Relaxed structures from a DFT study of interstitial C near the interface of Al2O3 on 4H-SiC(0001)

They can include metastable forms and reference structures, such as a clean host or a free molecule. Learned potentials proposed many of the starting structures, and made any amorphous part.

A periodic cell (Al50C76H4O81Si75, charge -2), relaxed in r2SCAN:
286
Lattice="11.0974 0 0 -0.4268 11.0892 0 0.2194 0.2714 24.2736" pbc="T T T"
C 8.156 0.781 0.113
C 10.305 3.062 0.206
C 7.293 3.732 0.202
C 4.26 4.421 0.158
C 6.464 6.641 0.21
C 0.413 8.196 0.188
C 8.655 8.899 0.245
C 5.564 9.614 0.166
C 0.035 0.074 0.282
C 5.153 1.5 0.302
C 3.408 7.496 0.255
C 2.565 10.46 0.269
C 2.19 2.317 0.356
C 1.271 5.221 0.36
C 9.439 5.964 0.41
Si 6.463 0.25 0.801
Si 8.584 2.505 0.788
Si 5.586 3.254 0.837
Si 4.718 6.173 0.758
Si 1.677 7.004 0.849
Si 6.871 8.386 0.782
Si 0.436 1.822 0.877
Si 7.711 5.435 0.896
Si 3.9 9.191 0.888
Si 0.85 9.882 0.878
Si 8.978 10.666 0.853
Si 3.469 1.056 0.973
Si 2.614 4.033 0.984
Si 10.684 4.725 1.042
Si 9.891 7.685 0.979
C 6.447 0.281 2.714
C 8.577 2.506 2.713
C 5.581 3.254 2.736
C 4.707 6.21 2.687
C 1.714 6.959 2.739
C 6.887 8.425 2.692
C 9 10.652 2.746
C 3.45 1.045 2.812
C 0.467 1.786 2.765
C 2.591 3.998 2.815
C 7.713 5.458 2.772
C 9.856 7.695 2.826
C 3.864 9.192 2.754
C 0.891 9.911 2.764
C 10.694 4.724 2.866
Si 5.166 7.94 3.344
Si 1.735 0.544 3.417
Si 9.845 1.288 3.394
Si 6.87 2.013 3.368
Si 3.89 2.778 3.433
Si 8.974 4.219 3.432
Si 6.001 4.983 3.386
Si 2.995 5.738 3.378
Si 8.136 7.191 3.404
Si 2.163 8.674 3.405
Si 10.277 9.426 3.419
Si 7.293 10.145 3.379
Si 4.321 10.895 3.41
Si 0.888 3.494 3.456
Si 0.03 6.464 3.453
C 2.959 5.715 5.224
C 5.165 7.942 5.234
C 1.742 0.542 5.299
C 9.848 1.287 5.287
C 6.862 2.016 5.268
C 3.884 2.769 5.308
C 0.889 3.487 5.321
C 8.986 4.23 5.308
C 6.008 4.993 5.275
C 0.016 6.458 5.318
C 8.14 7.202 5.288
C 2.167 8.67 5.293
C 10.281 9.426 5.302
C 7.291 10.144 5.274
C 4.307 10.892 5.29
Si 4.661 6.209 5.837
Si 6.441 0.288 5.922
Si 3.456 1.04 5.931
Si 0.459 1.769 5.939
Si 8.557 2.512 5.936
Si 5.594 3.271 5.928
Si 10.703 4.722 5.947
Si 7.72 5.486 5.939
Si 1.723 6.944 5.94
Si 9.84 7.698 5.94
Si 6.86 8.416 5.932
Si 3.887 9.154 5.921
Si 0.896 9.903 5.935
Si 8.992 10.653 5.923
Si 2.6 4 5.954
C 4.267 6.14 7.558
C 6.435 0.271 7.806
C 3.457 1.033 7.809
C 0.458 1.752 7.816
C 8.555 2.519 7.821
C 5.614 3.268 7.794
C 2.577 3.934 7.828
C 10.743 4.706 7.822
C 7.856 5.48 7.8
C 1.628 6.956 7.809
C 9.836 7.717 7.817
C 6.915 8.456 7.813
C 3.884 9.159 7.806
C 0.901 9.902 7.815
C 9.008 10.671 7.803
Si 8.128 0.789 8.44
Si 5.176 1.54 8.423
Si 10.274 2.989 8.436
Si 3.34 7.442 8.4
Si 10.717 11.129 8.433
Si 2.165 2.252 8.453
Si 7.296 3.818 8.469
Si 4.325 4.497 8.454
Si 1.343 5.197 8.453
Si 9.51 5.965 8.454
Si 0.428 8.182 8.456
Si 8.583 8.963 8.454
Si 5.593 9.611 8.481
Si 2.615 10.401 8.452
C 5.211 6.163 8.694
Si 6.798 6.764 8.655
C 8.115 0.774 10.341
C 5.184 1.527 10.299
C 10.269 2.979 10.322
C 9.522 5.984 10.339
C 3.375 7.464 10.297
C 8.592 8.962 10.342
C 10.727 11.114 10.315
C 2.174 2.25 10.368
C 7.328 3.805 10.393
C 4.273 4.366 10.363
C 1.351 5.187 10.365
C 0.471 8.168 10.353
C 5.59 9.614 10.398
C 2.613 10.42 10.359
C 6.695 6.741 10.547
Si 4.822 6.202 10.596
Si 0.465 1.748 10.904
Si 8.547 2.5 10.895
Si 5.609 3.263 10.919
Si 10.741 4.713 10.95
Si 3.857 9.119 10.943
Si 0.909 9.883 10.943
Si 9.009 10.665 10.912
Si 6.396 0.268 10.978
Si 3.488 1.06 10.955
Si 2.623 3.968 10.971
Si 1.754 6.912 10.96
Si 9.868 7.727 10.966
Si 7.879 5.521 11.122
Si 6.922 8.441 11.111
H 4.664 6.2 12.17
H 0.466 1.693 12.383
O 10.672 4.641 12.54
O 6.175 0.314 12.615
O 3.641 1.153 12.645
O 8.444 2.437 12.569
O 5.644 3.187 12.605
O 1.822 6.869 12.641
O 9.768 7.91 12.632
O 3.712 9.231 12.616
O 0.884 9.713 12.602
O 9.092 10.755 12.553
O 2.741 3.985 12.668
O 6.968 8.382 12.723
O 8.169 5.622 12.774
Al 4.049 2.937 13.54
Al 4.239 10.817 13.454
Al 9.366 4.192 13.638
Al 8.175 7.452 13.598
Al 2.05 8.499 13.638
Al 9.572 1.097 13.734
Al 10.188 9.477 13.673
Al 6.925 2.393 13.759
Al 2.59 5.459 13.877
O 10.317 2.672 14.154
O 10.48 11.163 14.424
O 7.97 1.045 14.611
O 5.154 1.991 14.649
O 7.756 3.775 14.635
O 2.735 10.167 14.61
O 3.964 4.433 14.72
O 2.894 7.118 14.727
O 8.769 8.921 14.658
O 0.506 8.814 14.776
O 2.029 1.68 14.917
Al 1.096 11.053 14.857
Al 0.719 2.831 15.037
O 1.302 4.576 14.971
O 9.785 5.277 15.067
O 5.152 10.49 15.148
O 7.639 6.849 15.27
Al 7.965 5.16 15.727
Al 6.689 11.201 15.773
Al 0.172 5.514 15.965
Al 3.825 9.638 16.064
Al 4.737 1.392 16.233
Al 8.163 8.408 16.233
Al 4.444 4.418 16.402
Al 2.849 7.184 16.476
O 10.964 2.421 16.637
O 0.985 6.919 16.63
Al 0.38 8.645 16.59
O 0.588 10.679 16.622
O 6.224 4.415 16.777
O 4.542 8.022 16.824
O 6.394 1.393 16.901
O 2.325 8.903 16.872
O 7.372 10.034 16.9
O 3.473 11.142 17.043
O 4.053 2.796 17.127
O 9.713 8.475 17.172
O 8.879 5.074 17.327
O 3.259 5.558 17.269
Al 0.232 0.956 17.528
O 0.345 4.734 17.638
Al 6.846 2.968 17.674
Al 10.036 3.592 17.739
O 7.295 7.469 17.736
Al 1.921 10.464 17.86
O 8.524 2.638 18.073
Al 5.627 7.79 18.206
O 1.833 1.128 18.37
Al 1.881 5.191 18.405
Al 8.642 6.487 18.361
O 9.661 11.255 18.535
Al 3.278 2.132 18.56
O 0.584 9.08 18.627
Al 7.122 10.328 18.679
O 5.544 9.497 18.889
Al 9.906 9.076 18.981
O 10.609 2.659 19.243
O 2.38 3.575 19.196
Al 9.147 1.486 19.388
O 6.161 3.466 19.353
O 9.821 7.243 19.426
O 2.677 10.041 19.374
O 4.598 1.202 19.47
O 5.354 6.466 19.515
O 7.366 0.825 19.552
O 8.191 9.317 19.608
O 1.691 6.451 19.682
Al 4.303 10.484 19.665
O 8.128 5.517 19.765
Al 1.786 8.427 19.822
Al 6.468 5.122 19.934
Al 1.008 2.847 20.091
Al 5.921 2.053 20.442
O 3.4 8.151 20.569
Al 9.425 6.285 20.922
O 10.208 9.709 20.94
O 1.506 1.373 21.026
Al 4.419 6.902 21.062
O 9.608 1.171 21.193
O 0.674 4.185 21.174
Al 1.494 5.817 21.423
Al 8.515 9.192 21.403
O 4.517 10.34 21.43
Al 11.144 0.275 21.477
O 1.369 9.061 21.512
O 4.418 2.561 21.593
O 3.414 5.476 21.591
O 11.01 6.843 21.732
O 8.275 7.4 21.703
O 7.199 2.343 21.785
O 6.44 5.15 21.773
O 5.73 7.888 21.842
O 9.242 4.687 22.006
Al 3.024 9.339 22.023
O 7.266 10.366 21.957
Al 2.977 1.443 22.108
Al 8.255 0.947 22.379
Al 7.648 3.959 22.517
Al -0.012 8.524 22.524
Al 5.753 9.605 22.481
Al 3.926 4.065 22.607
Al 6.878 6.789 22.563
Al 10.838 4.194 22.724
O 2.736 10.96 23.01
O 0.372 0.347 23.129
O 3.512 8.031 23.093
O 9.357 9.151 23.103
O 2.584 2.816 23.151
O 1.218 5.25 23.203
H 5.35 1.762 23.482
H 9.713 6.285 23.597

A periodic cell (Al50C76H4O81Si75, charge -1, net moment 1 μB), relaxed in r2SCAN:
286
Lattice="11.0974 0 0 -0.4268 11.0892 0 0.2194 0.2714 24.2736" pbc="T T T"
C 8.183 0.768 0.116
C 10.334 3.052 0.212
C 7.323 3.717 0.195
C 4.288 4.408 0.154
C 6.493 6.628 0.206
C 0.448 8.178 0.207
C 8.689 8.885 0.245
C 5.59 9.599 0.167
C 0.064 0.062 0.289
C 5.178 1.48 0.292
C 3.436 7.482 0.261
C 2.592 10.446 0.279
C 2.218 2.305 0.366
C 1.301 5.208 0.367
C 9.476 5.953 0.405
Si 6.488 0.233 0.8
Si 8.613 2.493 0.785
Si 5.614 3.233 0.819
Si 4.748 6.159 0.755
Si 6.903 8.372 0.774
Si 0.465 1.812 0.882
Si 7.747 5.423 0.88
Si 1.714 6.987 0.869
Si 3.928 9.176 0.894
Si 0.88 9.869 0.888
Si 9.007 10.653 0.852
Si 3.498 1.042 0.976
Si 2.646 4.023 0.988
Si 10.716 4.714 1.048
Si 9.923 7.67 0.987
C 6.476 0.263 2.715
C 8.61 2.494 2.713
C 5.612 3.227 2.712
C 4.75 6.193 2.683
C 6.925 8.412 2.682
C 9.032 10.64 2.748
C 3.481 1.03 2.818
C 0.5 1.778 2.773
C 2.629 3.992 2.824
C 7.758 5.445 2.753
C 1.762 6.942 2.769
C 9.893 7.68 2.837
C 3.897 9.176 2.764
C 0.924 9.897 2.778
C 10.733 4.716 2.874
Si 6.047 4.951 3.349
Si 5.207 7.923 3.339
Si 1.766 0.533 3.419
Si 9.878 1.276 3.39
Si 6.901 1.996 3.354
Si 3.926 2.765 3.423
Si 9.011 4.208 3.423
Si 3.057 5.724 3.405
Si 8.168 7.174 3.395
Si 2.201 8.662 3.423
Si 10.308 9.415 3.42
Si 7.324 10.13 3.372
Si 4.35 10.879 3.418
Si 0.926 3.487 3.457
Si 0.074 6.455 3.469
C 6.06 4.945 5.199
C 5.208 7.941 5.22
C 1.767 0.539 5.307
C 9.882 1.277 5.289
C 6.898 1.992 5.261
C 3.917 2.76 5.305
C 0.929 3.49 5.332
C 9.032 4.217 5.305
C 3.042 5.703 5.273
C 0.071 6.459 5.342
C 8.164 7.183 5.288
C 2.196 8.669 5.319
C 10.304 9.419 5.306
C 7.318 10.133 5.274
C 4.327 10.879 5.304
Si 6.462 0.271 5.912
Si 3.479 1.039 5.925
Si 0.488 1.772 5.935
Si 8.591 2.499 5.917
Si 5.638 3.252 5.897
Si 2.645 4.008 5.929
Si 10.741 4.728 5.945
Si 7.736 5.449 5.903
Si 4.762 6.216 5.902
Si 9.863 7.689 5.929
Si 6.873 8.406 5.907
Si 0.913 9.904 5.943
Si 9.012 10.644 5.917
Si 1.797 6.951 5.981
Si 3.905 9.13 5.963
C 4.159 6.854 7.539
C 5.14 5.838 7.703
C 6.449 0.253 7.804
C 3.444 1.115 7.811
C 0.481 1.791 7.821
C 8.593 2.496 7.81
C 5.669 3.162 7.795
C 2.644 4.049 7.824
C 10.76 4.732 7.831
C 7.844 5.432 7.795
C 9.797 7.722 7.809
C 6.823 8.401 7.809
C 0.871 9.94 7.832
C 8.989 10.654 7.806
C 1.59 7.021 7.868
C 3.806 9.357 7.862
Si 8.131 0.78 8.434
Si 5.19 1.496 8.422
Si 2.185 2.332 8.444
Si 10.291 3.011 8.433
Si 7.339 3.75 8.443
Si 4.404 4.373 8.434
Si 9.483 5.974 8.442
Si 8.521 8.933 8.439
Si 10.695 11.156 8.439
Si 1.348 5.267 8.475
Si 6.579 6.631 8.45
Si 0.362 8.228 8.469
Si 5.553 9.643 8.478
Si 2.553 10.53 8.472
Si 3.167 7.743 8.58
C 8.102 0.792 10.338
C 5.163 1.557 10.304
C 10.261 3.005 10.321
C 4.317 4.488 10.331
C 9.452 6.013 10.324
C 6.464 6.712 10.341
C 8.541 8.952 10.326
C 10.699 11.144 10.328
C 2.18 2.313 10.363
C 7.317 3.802 10.37
C 1.323 5.236 10.386
C 3.388 7.508 10.427
C 0.437 8.202 10.373
C 5.56 9.664 10.397
C 2.572 10.471 10.388
Si 0.46 1.785 10.907
Si 8.546 2.512 10.895
Si 5.615 3.279 10.922
Si 4.735 6.243 10.895
Si 8.974 10.669 10.914
Si 6.39 0.309 10.99
Si 3.468 1.102 10.969
Si 2.616 4.03 10.953
Si 10.685 4.743 10.95
Si 7.778 5.544 11.037
Si 1.7 6.952 11.012
Si 9.824 7.74 10.973
Si 6.848 8.427 11.011
Si 3.846 9.215 11.004
Si 0.873 9.918 10.974
H 0.492 1.735 12.385
H 4.7 6.209 12.392
O 10.585 4.677 12.536
O 6.178 0.394 12.632
O 8.428 2.448 12.563
O 5.609 3.216 12.601
O 2.768 4.051 12.641
O 9.719 7.912 12.632
O 6.887 8.282 12.613
O 0.859 9.719 12.626
O 9.056 10.748 12.553
O 3.616 1.205 12.651
O 8.009 5.693 12.677
O 1.771 6.893 12.68
O 3.736 9.318 12.656
Al 4.233 10.895 13.501
Al 4.015 2.945 13.556
Al 9.333 4.14 13.649
Al 8.1 7.436 13.565
Al 9.551 1.074 13.748
Al 6.896 2.359 13.738
Al 1.989 8.52 13.697
Al 10.142 9.459 13.699
Al 2.534 5.457 13.931
O 10.305 2.651 14.142
O 10.453 11.146 14.43
O 7.953 1.043 14.614
O 5.116 1.957 14.636
O 7.721 3.777 14.595
O 8.676 8.928 14.629
O 2.693 10.182 14.632
O 3.928 4.424 14.736
O 2.876 7.118 14.739
O 0.451 8.783 14.792
O 2.005 1.704 14.9
Al 1.069 11.082 14.881
O 1.254 4.579 14.969
O 9.747 5.256 15.049
Al 0.685 2.832 15.056
O 7.604 6.832 15.245
O 5.138 10.493 15.157
Al 7.928 5.147 15.727
Al 6.683 11.196 15.789
Al 0.12 5.516 15.981
Al 3.809 9.637 16.076
Al 4.733 1.389 16.249
Al 8.131 8.394 16.228
Al 4.434 4.416 16.419
Al 2.833 7.183 16.495
O 10.937 2.413 16.636
O 0.966 6.908 16.634
Al 0.359 8.635 16.614
O 0.57 10.693 16.629
O 6.224 4.404 16.764
O 4.524 8.02 16.831
O 6.393 1.4 16.898
O 2.304 8.902 16.866
O 7.356 10.025 16.907
O 3.461 11.142 17.046
O 4.048 2.793 17.134
O 9.689 8.465 17.16
O 8.877 5.077 17.316
O 3.246 5.552 17.271
Al 0.216 0.966 17.561
O 0.333 4.723 17.641
Al 6.84 2.964 17.693
O 7.279 7.453 17.72
Al 10.024 3.587 17.755
Al 1.905 10.463 17.865
O 8.517 2.642 18.097
Al 5.616 7.784 18.213
O 1.829 1.126 18.377
Al 1.87 5.181 18.412
Al 8.637 6.49 18.359
O 9.638 11.237 18.535
Al 3.278 2.126 18.574
O 0.573 9.073 18.617
Al 7.116 10.315 18.691
O 5.534 9.489 18.889
Al 9.894 9.083 18.989
O 10.627 2.624 19.231
O 2.377 3.569 19.198
Al 9.141 1.471 19.403
O 6.152 3.463 19.357
O 9.824 7.24 19.421
O 2.672 10.027 19.369
O 4.598 1.192 19.47
O 5.352 6.461 19.517
O 7.362 0.815 19.555
O 8.176 9.293 19.611
O 1.69 6.445 19.681
Al 4.296 10.474 19.672
O 8.13 5.512 19.759
Al 1.777 8.423 19.831
Al 6.469 5.119 19.942
Al 1.014 2.833 20.103
Al 5.92 2.044 20.451
O 3.391 8.141 20.581
Al 9.437 6.279 20.92
O 10.205 9.713 20.913
O 1.518 1.362 21.031
Al 4.42 6.898 21.07
O 9.621 1.166 21.199
O 0.682 4.176 21.177
Al 1.51 5.806 21.425
Al 8.53 9.181 21.407
O 4.522 10.328 21.433
Al 11.157 0.26 21.485
O 1.366 9.072 21.52
O 4.426 2.548 21.595
O 3.424 5.464 21.588
O 11.027 6.835 21.73
O 8.29 7.392 21.706
O 7.211 2.333 21.782
O 6.453 5.14 21.775
O 5.739 7.879 21.842
O 9.259 4.68 22
Al 3.029 9.328 22.036
O 7.282 10.356 21.961
Al 2.985 1.43 22.12
Al 8.267 0.939 22.384
Al 7.666 3.949 22.511
Al 0.014 8.498 22.548
Al 5.765 9.596 22.48
Al 3.94 4.055 22.608
Al 6.891 6.78 22.561
Al 10.853 4.191 22.732
O 2.754 10.947 23.023
O 0.4 0.338 23.135
O 3.521 8.015 23.099
O 9.395 9.138 23.1
O 2.601 2.807 23.161
O 1.238 5.249 23.209
H 5.368 1.727 23.472
H 9.763 6.279 23.593

A periodic cell (Al50C76H4O81Si75, charge -1, net moment 1 μB), relaxed in r2SCAN:
286
Lattice="11.0974 0 0 -0.4268 11.0892 0 0.2194 0.2714 24.2736" pbc="T T T"
C 8.154 0.774 0.114
C 10.302 3.055 0.204
C 7.29 3.725 0.201
C 4.257 4.415 0.16
C 6.46 6.634 0.213
C 0.41 8.188 0.191
C 5.561 9.606 0.17
C 0.032 0.065 0.282
C 5.15 1.492 0.302
C 3.405 7.49 0.26
C 8.651 8.892 0.25
C 2.563 10.453 0.273
C 2.188 2.31 0.356
C 1.267 5.213 0.36
C 9.435 5.959 0.41
Si 6.46 0.242 0.798
Si 8.581 2.499 0.783
Si 5.583 3.247 0.831
Si 4.714 6.166 0.756
Si 1.674 6.996 0.848
Si 6.866 8.378 0.785
Si 0.433 1.814 0.869
Si 7.707 5.429 0.893
Si 3.898 9.182 0.891
Si 0.848 9.873 0.876
Si 8.974 10.659 0.85
Si 3.467 1.048 0.97
Si 2.611 4.026 0.981
Si 10.678 4.718 1.036
Si 9.888 7.678 0.977
C 6.444 0.273 2.715
C 8.574 2.5 2.713
C 5.578 3.245 2.735
C 4.704 6.2 2.693
C 1.714 6.949 2.746
C 6.881 8.416 2.703
C 8.997 10.644 2.747
C 3.448 1.033 2.813
C 0.464 1.775 2.76
C 2.587 3.99 2.817
C 7.708 5.451 2.774
C 9.853 7.687 2.829
C 3.865 9.179 2.764
C 0.889 9.901 2.766
C 10.688 4.718 2.863
Si 1.731 0.534 3.411
Si 9.841 1.28 3.387
Si 6.867 2.004 3.36
Si 3.887 2.766 3.423
Si 0.878 3.484 3.441
Si 8.969 4.213 3.426
Si 5.997 4.972 3.377
Si 2.995 5.728 3.378
Si 0.028 6.456 3.449
Si 8.134 7.183 3.403
Si 5.162 7.924 3.354
Si 2.161 8.665 3.404
Si 10.274 9.418 3.416
Si 7.291 10.139 3.376
Si 4.32 10.885 3.408
C 2.966 5.703 5.239
C 1.738 0.534 5.298
C 9.842 1.282 5.283
C 6.859 2.006 5.267
C 3.879 2.756 5.302
C 0.872 3.478 5.307
C 8.978 4.226 5.309
C 6.005 4.976 5.272
C 0.018 6.451 5.32
C 8.139 7.194 5.292
C 5.16 7.92 5.266
C 2.166 8.661 5.295
C 10.279 9.42 5.303
C 7.289 10.139 5.274
C 4.306 10.879 5.293
Si 4.671 6.181 5.84
Si 6.439 0.279 5.919
Si 3.452 1.025 5.923
Si 0.452 1.758 5.93
Si 8.554 2.506 5.928
Si 5.594 3.254 5.912
Si 2.575 3.977 5.916
Si 10.695 4.718 5.938
Si 7.712 5.48 5.934
Si 1.722 6.939 5.937
Si 9.842 7.694 5.937
Si 6.868 8.417 5.932
Si 3.881 9.146 5.926
Si 0.893 9.896 5.934
Si 8.993 10.649 5.919
C 4.316 6.063 7.618
C 6.435 0.273 7.806
C 3.457 1.022 7.804
C 0.452 1.749 7.81
C 8.551 2.517 7.817
C 5.602 3.269 7.792
C 2.526 3.909 7.789
C 10.726 4.707 7.816
C 7.818 5.479 7.809
C 1.654 6.95 7.812
C 9.843 7.712 7.817
C 6.948 8.493 7.81
C 3.887 9.137 7.812
C 0.903 9.898 7.817
C 9.018 10.681 7.802
Si 8.13 0.787 8.443
Si 5.175 1.529 8.425
Si 2.152 2.228 8.443
Si 10.271 2.987 8.438
Si 4.211 4.389 8.402
Si 1.321 5.202 8.449
Si 10.721 11.13 8.436
Si 7.303 3.801 8.47
Si 9.498 5.965 8.458
Si 3.352 7.434 8.46
Si 0.437 8.179 8.459
Si 8.609 8.983 8.457
Si 5.599 9.617 8.484
Si 2.616 10.391 8.454
C 5.177 6.438 8.682
Si 6.848 6.825 8.655
C 8.12 0.78 10.341
C 5.186 1.544 10.296
C 10.274 2.983 10.321
C 4.307 4.424 10.28
C 9.525 5.99 10.338
C 3.364 7.478 10.35
C 8.604 8.976 10.343
C 10.738 11.127 10.319
C 2.191 2.273 10.356
C 7.337 3.812 10.388
C 1.351 5.199 10.355
C 0.473 8.174 10.354
C 5.594 9.624 10.399
C 2.617 10.431 10.36
C 6.712 6.755 10.537
Si 4.833 6.255 10.619
Si 0.479 1.763 10.909
Si 8.553 2.503 10.9
Si 5.621 3.28 10.907
Si 2.643 4 10.941
Si 0.913 9.889 10.95
Si 9.018 10.679 10.919
Si 6.401 0.282 10.982
Si 3.492 1.071 10.956
Si 10.742 4.715 10.95
Si 1.738 6.921 10.984
Si 9.871 7.736 10.972
Si 3.86 9.142 10.963
Si 7.889 5.528 11.126
Si 6.934 8.46 11.113
H 4.708 6.168 12.17
H 0.496 1.715 12.386
O 10.67 4.647 12.537
O 6.176 0.335 12.615
O 3.639 1.166 12.64
O 8.436 2.446 12.566
O 5.627 3.211 12.586
O 2.784 4.018 12.627
O 9.768 7.915 12.633
O 3.725 9.25 12.627
O 0.888 9.708 12.603
O 9.094 10.765 12.557
O 1.805 6.865 12.656
O 6.969 8.384 12.72
O 8.166 5.63 12.769
Al 4.043 2.944 13.543
Al 4.242 10.835 13.468
Al 9.366 4.197 13.645
Al 8.176 7.46 13.607
Al 9.574 1.097 13.748
Al 2.038 8.506 13.661
Al 10.195 9.479 13.688
Al 6.921 2.398 13.759
Al 2.58 5.464 13.89
O 10.319 2.675 14.146
O 10.493 11.169 14.42
O 7.97 1.05 14.61
O 5.158 1.996 14.638
O 7.753 3.783 14.626
O 2.731 10.18 14.612
O 3.954 4.433 14.718
O 2.898 7.125 14.727
O 8.766 8.929 14.659
O 0.501 8.806 14.782
O 2.039 1.706 14.901
Al 1.105 11.081 14.873
Al 0.714 2.839 15.041
O 1.294 4.583 14.959
O 9.783 5.282 15.065
O 5.152 10.502 15.15
O 7.638 6.853 15.268
Al 7.955 5.162 15.733
Al 6.694 11.207 15.779
Al 0.168 5.521 15.968
Al 3.827 9.645 16.071
Al 4.744 1.398 16.23
Al 8.163 8.412 16.239
Al 4.446 4.424 16.403
Al 2.853 7.19 16.481
O 10.962 2.419 16.631
O 0.99 6.921 16.632
Al 0.381 8.646 16.601
O 0.591 10.696 16.625
O 6.231 4.42 16.768
O 4.543 8.029 16.824
O 6.4 1.402 16.897
O 2.325 8.911 16.868
O 7.371 10.036 16.902
O 3.473 11.153 17.04
O 4.059 2.802 17.123
O 9.714 8.478 17.171
O 8.882 5.076 17.325
O 3.262 5.562 17.266
Al 0.232 0.967 17.548
O 0.349 4.731 17.633
Al 6.85 2.973 17.677
Al 10.038 3.592 17.739
O 7.296 7.469 17.734
Al 1.922 10.472 17.863
O 8.528 2.641 18.079
Al 5.628 7.792 18.207
O 1.839 1.135 18.378
Al 1.884 5.191 18.404
Al 8.643 6.487 18.363
O 9.661 11.247 18.541
Al 3.288 2.136 18.56
O 0.584 9.082 18.624
Al 7.122 10.327 18.684
O 5.544 9.497 18.891
Al 9.904 9.079 18.983
O 10.625 2.641 19.23
O 2.388 3.578 19.195
Al 9.148 1.483 19.391
O 6.161 3.467 19.351
O 9.822 7.244 19.427
O 2.68 10.038 19.372
O 4.602 1.201 19.469
O 5.355 6.466 19.512
O 7.368 0.825 19.553
O 8.189 9.314 19.611
O 1.691 6.451 19.681
Al 4.304 10.483 19.669
O 8.129 5.515 19.764
Al 1.785 8.427 19.822
Al 6.468 5.122 19.935
Al 1.019 2.84 20.088
Al 5.925 2.051 20.44
O 3.398 8.149 20.574
Al 9.425 6.284 20.922
O 10.205 9.702 20.947
O 1.509 1.368 21.031
Al 4.417 6.898 21.057
O 9.611 1.171 21.195
O 0.674 4.179 21.17
Al 1.493 5.814 21.42
Al 8.511 9.186 21.405
O 4.513 10.34 21.434
Al 11.146 0.27 21.476
O 1.367 9.063 21.512
O 4.42 2.557 21.594
O 3.413 5.474 21.592
O 11.01 6.839 21.734
O 8.272 7.395 21.705
O 7.199 2.34 21.785
O 6.438 5.147 21.774
O 5.725 7.884 21.846
O 9.242 4.683 22.006
Al 3.023 9.334 22.026
O 7.264 10.362 21.959
Al 2.983 1.436 22.108
Al 8.254 0.944 22.375
Al 7.648 3.955 22.513
Al -0.016 8.523 22.52
Al 5.75 9.601 22.481
Al 3.926 4.061 22.603
Al 6.874 6.784 22.563
Al 10.837 4.185 22.717
O 2.738 10.953 23.018
O 0.37 0.328 23.131
O 3.508 8.028 23.101
O 9.35 9.142 23.109
O 2.588 2.808 23.154
O 1.217 5.241 23.204
H 5.347 1.754 23.481
H 9.707 6.28 23.597
